Simulation summary

Cl-covered Ge(110), neutral Se atom on Ge's site, 1.36 nm² cell; r2SCAN+rVV10 (remark: this method missed its lab check; includes the strain of a crowded layer; the dopant has lost some of that site's bonds); E_seg (layer 6 → layer 2), negative if favorable: -0.97 eV
bare AlN(0001) with a (2×2) Al adatom reconstruction, neutral P atom on N's site, 1.00 nm² cell; RPBE//r2SCAN+rVV10 (remark: r2SCAN+rVV10 missed its lab check); segregation energy from the sixth atomic layer to the second atomic layer (negative if favourable): -2.07 eV